DFT results

Crystal & Space group & Case & Method & n(0) (IPA) & Long-wavelength birefringence in the independent-particle approximation \\
\hline
Ca4MgO5 & I4 & gap: HSE06, wavelength: 589, thickness: 500 & r2SCAN with independent particles and HSE06's gap, at long wavelengths & 1.81 & 0.002 \\